DFT results

Al substitutionals on Ti sites at the (113) TB in C54 TiSi2, 1.4 solute atoms per square nanometre, a-axis shortest, c-axis longest by RPBE (remark: not checked against measurements) => segregation energy from the same sort of site in bulk TiSi2 (negative if bound) at the most stable site -1.26 eV